DFT results

Q: What does DFT (r2SCAN) give for rhodium niobium oxide (RhNbO4) (space group P2/c, monoclinic) (300 K)?
A: The phonon frequency below which 50% of the heat is carried for a grain size of 100 nm is 113 cm-1 and the phonon frequency below which 90% of the heat is carried for a grain size of 100 nm is 273 cm-1.